Calculated properties

GGA-PBE gives a freestanding sheet of GeBi2Te4 a theoretical smallest direct gap of 0.594 eV.